Computed values

At the optB88-vdW//rev-vdW-DF2 level, the SiHBr adsorbate on (021)-oriented C49 TiSi$_2$ terminated by its Si plane (lattice constants a < c < b) (remark: the same calculation in rev-vdW-DF2 missed its lab check; some starts fell apart, so it may be short-lived) shows an E$_f$ [SiH$_4$(g)/HBr(g)/H$_2$(g) reference] of -1.49 eV.
At the HSE06 level, Cl occupying the oxygen site in amorphous 2:1:1 In-Ga-Zn oxide (O site, d(O–Zn) = 1.99, 2.02 Å and d(O–In) = 2.15, 2.17 Å in the defect-free cell, E$_F$ = E$_{CBM}$, chemical potentials from ½Cl$_2$ and ½O$_2$) (remark: a learned potential made the glass; not checked against measurements; one site in one model) shows an E$_{form}$, charge state +1 of 1.88 eV.
At the RPBE//rev-vdW-DF2 level, AlCpI adsorbed on Al-terminated Al3Ti(110) (remark: the same calculation in rev-vdW-DF2 missed its lab check) shows a formation energy taking Al(s), CH$_4$(g), HI(g) and H$_2$(g) as the reference states of 4.77 eV.
At the HISS level, the O-site N dopant in low-density a-InGaZnO$_4$ (5.53 g/cc) (fourfold O site in the pristine host with Ga at 1.88 Å and Zn at 1.96, 2.03 and 2.12 Å, E$_F$ = E$_C$, ½N$_2$ and ½O$_2$ as references) (remark: a learned potential made the glass; not checked against measurements, and a related check on crystals missed; one site in one model) shows an E$_{form}$, charge state -1 of 3.29 eV.
At the r2SCAN level, an interstitial O2 molecule in amorphous In-Ga-Zn oxide (In:Ga:Zn = 1:1:4) (at a site beside a void where it rests at charge 0 as a triplet O2 molecule, with O bonded to no metal, and O bonded to Zn at 2.30 Å, Fermi level at the conduction band minimum, against O2 gas) (remark: a learned potential made the glass; not checked against measurements, and a related check on crystals missed; without dispersion; one site in one model; includes a lasting rearrangement of the glass) shows an E$_{form}$, charge state 0 of 0.79 eV and an E$_{form}$, charge state -2 of 0.12 eV.
According to optB88-vdW//rev-vdW-DF2, the CFO adsorbate on Cu(111) (remark: the same calculation in rev-vdW-DF2 missed its lab check) has a formation energy referenced to gas-phase H$_2$O, CH$_4$, HF and H$_2$ of 2.31 eV.
At the RPBE//rev-vdW-DF2 level, acac adsorbed on Mo(110) (acac: acetylacetonate) (remark: the same calculation in rev-vdW-DF2 missed its lab check) shows an E$_f$ [CH$_4$(g)/H$_2$O(g)/H$_2$(g) reference] of 4.81 eV.
According to rev-vdW-DF2, W(CH3C(CH2)(CH3)N)((CH3)3CN) adsorbed on W(110) (remark: this method missed its lab check; a ligand is bound by another atom than usual) has a formation energy taking W(s), CH$_4$(g), NH$_3$(g) and H$_2$(g) as the reference states of 3.12 eV.
At the r2SCAN+rVV10//rev-vdW-DF2 level, Al(N(CH$_3$)$_3$) adspecies on the (110) surface of Al/Co-terminated CoAl (remark: the same calculation in rev-vdW-DF2 missed its lab check; the slab's lower magnetic state isn't used) shows a formation energy taking Al(s), CH$_4$(g), NH$_3$(g) and H$_2$(g) as the reference states of 0.67 eV.
According to r2SCAN, F occupying the oxygen site in amorphous 2:1:3 In-Ga-Zn oxide (O site, d(O–Zn) = 1.98, 2.08 Å and d(O–In) = 2.17, 2.22 Å in the defect-free cell, E$_F$ = E$_{CBM}$, chemical potentials from ½F$_2$ and ½O$_2$) (remark: a learned potential made the glass; not checked against measurements; one site in one model; in a larger cell the conduction band may take its electrons) has an E$_{form}$, charge state -1 of 1.17 eV.
According to r2SCAN, interstitial O in a non-crystalline In-Ga-Zn mixed oxide (In:Ga:Zn = 10:1:1 by moles of metal) (at a site where it rests at charge 0 as a peroxide ion, with O bonded to In at 2.29 Å, In at 2.37 Å, and O bonded to Zn at 2.07 Å, In at 2.18 Å, In at 2.30 Å, Fermi level at the conduction band minimum, against ½O2) (remark: a learned potential made the glass; not checked against measurements, and a related check on crystals missed; one site in one model) has an E$_{form}$, charge state 0 of 0.91 eV and an E$_{form}$, charge state -2 of -0.16 eV.
According to rev-vdW-DF2, SiH$_2$Cl* on Si-terminated CoSi$_2$(111) precovered by CH$_2$CHCH$_2$* at 6.3 nm⁻² (1.12 nm² of surface per periodic cell) (remark: this method missed its lab check on clean surfaces; the surface itself rearranges; the layer rearranges into a higher form than its reference, and a lower one may exist; the search may have missed a lower arrangement of the layer) has an E$_f$ [SiH$_4$(g)/HCl(g)/H$_2$(g) reference] of -0.35 eV and a weakening of adsorption relative to the clean surface (positive if weaker) of 1.39 eV.
At the HISS level, a near-interfacial C_i defect in the SiO$_2$-on-4H-SiC(11$\bar{2}$0) structure (0.9 Å into the 4H-SiC from interface 1, bonded to 1 C + 2 Si at charge +2, bonded to 1 C + 3 Si at charge -2, Fermi level at the VBM of 4H-SiC, against graphite) (remark: one site in one model; not converged with the cell's size; not checked against measurements) shows an E$_{form}$(q = -2) of 11.04 eV.
At the rev-vdW-DF2 level, CH3NC(CH2)NCH2 adsorbed on Si-terminated MnP-type RhSi(011) (axes b < a < c) (remark: this method missed its lab check) shows an E$_f$ [CH$_4$(g)/NH$_3$(g)/H$_2$(g) reference] of 4.32 eV.
According to RPBE//rev-vdW-DF2, CH$_3$CH* on Si-terminated t-MoSi$_2$(112) (remark: the same calculation in rev-vdW-DF2 missed its lab check) has an E$_{form}$ using CH$_4$ gas and H$_2$ gas as references of 1.84 eV.
At the optB88-vdW//rev-vdW-DF2 level, Ir(CH2CHCCH2)Cp adsorbed on Ir(211) (remark: the same calculation in rev-vdW-DF2 missed its lab check) shows a reaction energy of formation from solid iridium, gaseous CH$_4$ and gaseous H$_2$ of 6.59 eV.
At the r2SCAN level, self-trapped holes (a peroxide at charge +2) in amorphous In-Ga-Zn oxide (In:Ga:Zn = 3:2:1) (on atoms within a few Å of an O site at the top of the valence band, originally bonded to Ga at 1.96 Å, Zn at 1.97 Å, Zn at 2.04 Å, In at 2.32 Å, Fermi level at the conduction band minimum, against the perfect film) (remark: a learned potential made the glass; not checked against measurements, and a related check on crystals missed; one site in one model) shows an E$_{form}$, charge state +2 of 2.55 eV.
According to rev-vdW-DF2, PO adsorbed on the Ni/Si-terminated NiSi(111) surface (remark: this method missed its lab check) has an E$_f$ [H$_2$O(g)/PH$_3$(g)/H$_2$(g) reference] of -1.74 eV.
According to optB88-vdW//rev-vdW-DF2, Si2 adsorbed on Al-terminated γ-TiAl(110) (remark: the same calculation in rev-vdW-DF2 missed its lab check) has an E$_{form}$ using SiH$_4$ gas and H$_2$ gas as references of -0.72 eV.
According to rev-vdW-DF2, the SiC(CH$_3$)(NCH$_3$)$_2$ adsorbate on Ru(10$\bar{1}$1) (remark: this method missed its lab check) has a formation energy referenced to gas-phase CH$_4$, NH$_3$, SiH$_4$ and H$_2$ of 1.37 eV.
According to DD-PBE0, N on O's site in amorphous Ga-Zn oxide (Ga:Zn = 1:5) (at an O site originally bonded to Ga at 1.80 Å, Ga at 1.82 Å, Zn at 1.96 Å, Fermi level at the conduction band minimum, against ½N2 and ½O2) (remark: a learned potential made the glass; not checked against measurements, and a related check on crystals missed; a single hole may be bound too weakly; one site in one model) has an E$_{form}$, charge state 0 of 4.63 eV.
According to RPBE//rev-vdW-DF2, Al(CH3)3Cl adsorbed on Rh(211) (remark: the same calculation in rev-vdW-DF2 missed its lab check; a pose with a barely broken bond is lower; some starts fell apart, so it may be short-lived) has a formation energy taking Al(s), CH$_4$(g), HCl(g) and H$_2$(g) as the reference states of 1.02 eV.
At the r2SCAN+rVV10//rev-vdW-DF2 level, TaBr(ads) on nitrogen-terminated ε-TaN(10$\bar{1}$1) (remark: the same calculation in rev-vdW-DF2 missed its lab check) shows a reaction energy of formation from solid tantalum, gaseous HBr and gaseous H$_2$ of -1.50 eV.
According to r2SCAN, a near-interface O interstitial at Al$_2$O$_3$ on GaN(0001) (3.1 Å into the amorphous Al2O3 from interface 1, the Ga face, (0001), of GaN against Al2O3, bonded to 2 Al + 1 O at charge 0, bonded to 3 Al at charge -2, Fermi level at the VBM of GaN, against O2 molecules) (remark: one site in one model; not checked against measurements) has an E$_{form}$(q = 0) of 0.78 eV, an E$_{form}$(q = -1) of 1.22 eV and an E$_{form}$(q = -2) of 1.59 eV.